First-principles data

α-cristobalite SiO2(101) slab with single (Q3) silanols at a coverage of 4.9 nm⁻², O atom (in CHCuO2; bonded to C and Cu; one of 2 alike) of the adsorbed product of the step O-Cu(hfac)* + HCOOH → O-Cu(O2CH)* + Hhfac (earlier: Cu(hfac)2 binds at O-H and loses hfac as Hhfac), 0.61 nm⁻² coverage; r²SCAN ΔSCF on r²SCAN+rVV10 geometries (remark: its lab check passed, but had no case like this; the product may have lower forms); O 1s core-level binding energy (CLBE, from the surface's pre-adsorption vacuum level, aligned to one measured peak) 537.88 eV; E_B(O 1s) − E_B(substrate O 1s) -0.10 eV; initial-state O 1s chemical shift referenced to the substrate signal 0.37 eV; O 1s XPS shift due to final-state effects, measured from the substrate's own peak -0.47 eV
hydroxylated bixbyite In2O3(111), with 3.4 bridging OH per nm², O atom (bonded to H and C, and to In of the surface; donating an H bond to O) of intact adsorbed HCOOH, coverage 0.56 per nm²; HSE06 ΔSCF on r²SCAN+rVV10 geometries (remark: at best metastable, as a reacted form is lower); O 1s core-level binding energy (CLBE, from the surface's pre-adsorption vacuum level, aligned to one measured peak) 536.45 eV; E_B(O 1s) − E_B(substrate O 1s) 2.63 eV
hydroxylated (0001) surface of α-Al2O3 with a bridging OH density of 15.3 nm⁻², O atom (in C2CoO2; bonded to C; one of 2 alike) of the adsorbed product of the step O-H* + CoCp(CO)2 → O-Co(CO)2* + CpH, 0.73 nm⁻² coverage; r²SCAN ΔSCF on r²SCAN+rVV10 geometries (remark: its lab check passed, but had no case like this; the product may have lower forms; less sure, as electrons probably drifted into a level that the hole pulls down); O 1s core-level binding energy (CLBE, from the surface's pre-adsorption vacuum level, aligned to one measured peak) 537.76 eV; E_B(O 1s) − E_B(substrate O 1s) 3.52 eV; O 1s XPS shift due to final-state effects, measured from the substrate's own peak 0.15 eV
bare Si0.5Ge0.5(100), with buckled dimers (p(2×2)), O atom (bonded to O, and to Si of the surface) of intact adsorbed O2, coverage 0.82 per nm²; PBEsol ΔSCF on r²SCAN+rVV10 geometries (remark: one random arrangement of the alloy; at best metastable, as a reacted form is lower; less sure, as electrons probably drifted into a level that the hole pulls down); O 1s core-level binding energy (CLBE, from the surface's pre-adsorption vacuum level, aligned to one measured peak) 536.52 eV
Si(100)-(2×1) slab with one NH2 at the same end of every dimer in a row and one H at the opposite end, O atom (in C5H2F6O2; bonded to C, and to Si of the surface; accepting an H bond from O) of reacted hexafluoroacetylacetone (enol) (inserted into a surface Si-Si bond), 0.85 nm⁻² coverage; PBEsol ΔSCF on r²SCAN+rVV10 geometries (remark: its lab check passed, but had no case like this; other products may be lower); O 1s core-level binding energy (CLBE, from the surface's pre-adsorption vacuum level, aligned to one measured peak) 536.44 eV
(0001)-oriented wurtzite-phase ZnO, surface-hydroxylated to 5.6 bridging OH groups/nm², surface O atom (bonded to H and 2 Zn; accepting an H bond from O; 0.2 Å above the adsorbate-free surface's top heavy atom) beside the adsorbed product of the step O-H* + InMe2(dmp) → O-InMe(dmp)* + CH4 (dmp = 3-dimethylaminopropyl), 0.92 nm⁻² coverage; r²SCAN ΔSCF on r²SCAN+rVV10 geometries (remark: its lab check passed, but had no case like this; the slab has an unscreened polarization field; the slab's own field lowers the top's lines by roughly 0.2 eV against the substrate's; the product may have lower forms); O 1s core-level binding energy (CLBE, from the surface's pre-adsorption vacuum level, aligned to one measured peak) 534.45 eV; E_B(O 1s) − E_B(substrate O 1s) 1.17 eV; initial-state O 1s chemical shift referenced to the substrate signal 0.22 eV
(001)-oriented monoclinic HfO2 after surface hydroxylation (7.6 × 10¹⁴ OH/cm² in bridging sites), surface O atom (bonded to H and 2 Hf; accepting an H bond from O, donating an H bond to O; 0.2 Å below the adsorbate-free surface's top heavy atom) beside reacted HCOOH (split into CHO2 (on Hf) and H (on O)), 0.95 nm⁻² coverage; PBEsol ΔSCF on r²SCAN+rVV10 geometries (remark: its lab check passed, but had no case like this; other products may be lower); O 1s core-level binding energy (CLBE, from the surface's pre-adsorption vacuum level, aligned to one measured peak) 536.53 eV; E_B(O 1s) − E_B(substrate O 1s) 1.13 eV
bare Pd(111), O atom (in OH; bonded to H, and to 2 Pd of the surface; donating an H bond to O) of reacted H2O2 (split into 2 × OH (on Pd)), coverage 0.95 per nm²; RPBE ΔSCF on r²SCAN+rVV10 geometries (remark: other products may be lower); O 1s BE (vs. E_F, one-point calibration to experiment) 529.63 eV
am-InGaZnO4 with a surface OH concentration of 6.9 per nm², surface O atom (bonded to Ga, and to Al of the adsorbate; accepting an H bond from O; 1.2 Å below the adsorbate-free surface's top heavy atom) beside the adsorbed product of the step O-H* + O-AlEt2* → (O)2AlEt* + C2H6 (earlier: AlEt3 monomer binds at O-H and loses Et as C2H6), 0.86 nm⁻² coverage; r²SCAN ΔSCF on r²SCAN+rVV10 geometries (remark: its lab check passed, but had no case like this; one small patch, and a learned potential made the glass; the surface is metastable, as it has a lower form; the product may have lower forms); O 1s core-level binding energy (CLBE, from the surface's pre-adsorption vacuum level, aligned to one measured peak) 534.41 eV; E_B(O 1s) − E_B(substrate O 1s) -0.14 eV; initial-state O 1s chemical shift referenced to the substrate signal -0.72 eV; O 1s XPS shift due to final-state effects, measured from the substrate's own peak 0.58 eV
4H-SiC(0001) with each outermost Si capped by one OH, surface O atom (bonded to Si, and to W of the adsorbate; 0.1 Å above the adsorbate-free surface's top heavy atom) beside the adsorbed product of the step O-H* + WF6 → O-WF5* + HF, 1.02 nm⁻² coverage; r²SCAN ΔSCF on r²SCAN+rVV10 geometries (remark: its lab check passed, but had no case like this; an idealized termination; the product may have lower forms); O 1s core-level binding energy (CLBE, from the surface's pre-adsorption vacuum level, aligned to one measured peak) 537.15 eV
clean (110) surface of molybdenum, O atom (in C11H10Co2O5; bonded to C, and to 3 Mo of the surface) of the adsorbed product of the step CCTBA → CO* + C11H10Co2O5* (CCTBA dissociates at its Co-C bond), 0.89 nm⁻² coverage; PBEsol ΔSCF on r²SCAN+rVV10 geometries (remark: its lab check passed, but had no case like this; the product may have lower forms); O 1s BE (vs. E_F, one-point calibration to experiment) 532.09 eV
OH-terminated β-Ga2O3(010) with 5.8 terminal and 5.8 bridging hydroxyls per nm², O atom (in C2H6GaO3; bonded to O and Ga, and to Ga of the surface) of the adsorbed product of the step O-GaMe2* + O3 → O-GaMe(OOOMe)* (earlier: GaMe3 binds at O-H and loses Me as CH4), 0.73 nm⁻² coverage; r²SCAN ΔSCF on r²SCAN+rVV10 geometries (remark: its lab check passed, but had no case like this; the product may have lower forms); O 1s core-level binding energy (CLBE, from the surface's pre-adsorption vacuum level, aligned to one measured peak) 537.41 eV; E_B(O 1s) − E_B(substrate O 1s) 1.68 eV; initial-state O 1s chemical shift referenced to the substrate signal 1.65 eV; O 1s XPS shift due to final-state effects, measured from the substrate's own peak 0.03 eV
bare hexagonal La2O3(0001), surface O atom (bonded to 4 La; 0.8 Å below the adsorbate-free surface's top heavy atom) beside intact adsorbed acetic acid, coverage 0.83 per nm²; PBEsol ΔSCF on r²SCAN+rVV10 geometries (remark: its lab check passed, but had no case like this; at best metastable, as a reacted form is lower; a little less sure, as it converged slowly); O 1s core-level binding energy (CLBE, from the surface's pre-adsorption vacuum level, aligned to one measured peak) 533.33 eV
bare Cu(111), O atom (bonded to C and Sn) of intact adsorbed Sn(OMe)4, coverage 1.14 per nm²; PBEsol ΔSCF on r²SCAN+rVV10 geometries (remark: its lab check passed, but had no case like this; partly dissociated, with a bond stretched by over 18%; a charge-transfer final state, so the main line may lie higher); O 1s BE (vs. E_F, one-point calibration to experiment) 530.85 eV
monoclinic HfO2(010) between Mo(110) electrodes with 5.6 more O per nm², O atom (bonded to 1 Hf at 1.97 Å and 2 Mo at 1.98 to 2.08 Å; 3.0 Å from the defect's centre; 1.3 Å outside the electrode's outer plane) at interstitial O (3.8 Å into the monoclinic HfO2(010) from the electrode's outer plane) in a stack; PBEsol ΔSCF on r²SCAN geometries (remark: atoms' shifts narrowly missed their lab check; one small model of the interface; includes a wider rearrangement of the stack; atoms move off their sites; the oxide's binding energies are probably too high); O 1s core-electron binding energy (CEBE) from the Fermi level, with one-line calibration to experiment 530.64 eV
GaN(0001) surface with 3/4 of the topmost Ga atoms terminated by OH and the remaining 1/4 by H2O, surface O atom (bonded to 2 H and Ga; donating 2 H bonds to O; level with the adsorbate-free surface's top heavy atom) beside reacted hexafluoroacetylacetone (enol) (split into C5HF6O2 (with no bond to the surface) and H (on O)), 0.95 nm⁻² coverage; HSE06 ΔSCF on r²SCAN+rVV10 geometries (remark: its lab check passed, but had no case like this; the slab has an unscreened polarization field; the surface is metastable, as it has a lower form; the slab's own field lowers the top's lines by roughly 0.2 eV against the substrate's; other products may be lower); O 1s core-level binding energy (CLBE, from the surface's pre-adsorption vacuum level, aligned to one measured peak) 537.57 eV
a-SiO2/β-Ga2O3(001), mean line of the regular O atoms inside the amorphous SiO2 in a stack; r²SCAN ΔSCF on HSE06 geometries (remark: one small model of the interface; includes this model's interface dipole); core-level O 1s binding energy (from the valence band maximum of β-Ga2O3, calibrated to one measured line) 529.65 eV
clean monoclinic ZrO2(-111) slab, O atom (bonded to O and 2 Zr of the surface) of adsorbed atomic O, 0.75 nm⁻² coverage; PBEsol ΔSCF on r²SCAN+rVV10 geometries (remark: its lab check passed, but had no case like this; less sure, as electrons probably drifted into a level that the hole pulls down); O 1s core-level binding energy (CLBE, from the surface's pre-adsorption vacuum level, aligned to one measured peak) 537.59 eV; E_B(O 1s) − E_B(substrate O 1s) 2.25 eV
clean (110) surface of tantalum, O atom (in C3H7O; bonded to C, and to 3 Ta of the surface) of reacted iPrOH (split into C3H7O (on Ta) and H (on Ta)), 0.81 nm⁻² coverage; RPBE ΔSCF on r²SCAN+rVV10 geometries (remark: other products may be lower); O 1s BE (vs. E_F, one-point calibration to experiment) 532.18 eV
hydroxylated anatase TiO2(001) at a terminal OH coverage of 4.7 nm⁻², surface O atom (bonded to H and 2 Ti; 1.3 Å below the adsorbate-free surface's top heavy atom) beside intact adsorbed SiCl4, 0.78 nm⁻² coverage; HSE06 ΔSCF on r²SCAN+rVV10 geometries (remark: its lab check passed, but had no case like this; the real surface's full reconstruction is left out); O 1s core-level binding energy (CLBE, from the surface's pre-adsorption vacuum level, aligned to one measured peak) 537.10 eV; E_B(O 1s) − E_B(substrate O 1s) 1.35 eV
β-Si3N4(0001) with 6.0 Si-H and 6.0 NH per nm², O atom (in OH; bonded to H, and to Si of the surface; donating an H bond to N) of reacted O3 (split into OH (with H from the slab, on Si), O (on Si) and O (on N)), 0.67 nm⁻² coverage; PBEsol ΔSCF on r²SCAN+rVV10 geometries (remark: its lab check passed, but had no case like this; other products may be lower); O 1s core-level binding energy (CLBE, from the surface's pre-adsorption vacuum level, aligned to one measured peak) 536.50 eV
TaN(001)/a-Al2O3/TaN(001) stack with 4.8 extra O atoms per nm², O atom (bonded to 3 Al at 1.75 to 1.80 Å; 2.6 Å from the defect's centre; 4.3 Å into the amorphous Al2O3 from the electrode's outer plane) at interstitial F (2.0 Å into the amorphous Al2O3 from the electrode's outer plane) in a stack; r²SCAN ΔSCF (remark: atoms' shifts narrowly missed their lab check; one small model of the interface; the stack has a lower, rebuilt form; the oxide's binding energies are probably too high); O 1s core-electron binding energy (CEBE) from the Fermi level, with one-line calibration to experiment 532.70 eV
bare TiN(100) surface, O atom (in C4H10AlO; bonded to C and Al, and to Ti of the surface) of the adsorbed product of the step AlMe2(OiPr) → AlMe(OiPr)* + Me*, 0.86 nm⁻² coverage; RPBE ΔSCF on r²SCAN+rVV10 geometries (remark: its lab check passed, but had no case like this; the program warned about the relaxation's electronic state; the product may have lower forms; the hole is probably overscreened in this small cell); O 1s BE (vs. E_F, one-point calibration to experiment) 532.38 eV
m-phase HfO2(010) film between TiN(001) contacts, O atom (bonded to 2 Hf at 2.00 to 2.09 Å and 1 Ti at 2.02 Å; 2.7 Å from the defect's centre; 2.0 Å into the monoclinic HfO2(010) from the electrode's outer plane) at an O vacancy (2.2 Å into the monoclinic HfO2(010) from the electrode's outer plane) in a stack; PBEsol ΔSCF on r²SCAN geometries (remark: atoms' shifts narrowly missed their lab check; one small model of the interface; the stack has a lower, rebuilt form; the oxide's binding energies are probably too high); O 1s core-electron binding energy (CEBE) from the Fermi level, with one-line calibration to experiment 530.73 eV
amorphous HfO2 between TaN(001) electrodes with 4.8 more O per nm², O atom (bonded to 1 Ta at 2.10 Å and 3 Hf at 2.12 to 2.34 Å; 2.6 Å from the defect's centre; 2.0 Å into the amorphous HfO2 from the electrode's outer plane) at an O vacancy (2.0 Å into the amorphous HfO2 from the electrode's outer plane) in a stack; PBEsol ΔSCF on r²SCAN geometries (remark: atoms' shifts narrowly missed their lab check; one small model of the interface; the stack has a lower, rebuilt form; includes a wider rearrangement of the stack; atoms move off their sites; the oxide's binding energies are probably too high); O 1s core-electron binding energy (CEBE) from the Fermi level, with one-line calibration to experiment 531.21 eV
clean (0001) surface of ruthenium, O atom (in CO; bonded to C) of the adsorbed product of the step W(CO)6 → W(CO)5* + CO*, 0.99 nm⁻² coverage; r²SCAN ΔSCF on r²SCAN+rVV10 geometries (remark: its lab check passed, but had no case like this; the product may have lower forms); O 1s BE (vs. E_F, one-point calibration to experiment) 531.71 eV
clean (111) surface of iridium, O atom (bonded to N) of intact adsorbed Co(CO)3(NO), 0.98 nm⁻² coverage; r²SCAN ΔSCF on r²SCAN+rVV10 geometries (remark: its lab check passed, but had no case like this; at best metastable, as a reacted form is lower; a charge-transfer final state, so the main line may lie higher); O 1s BE (vs. E_F, one-point calibration to experiment) 532.75 eV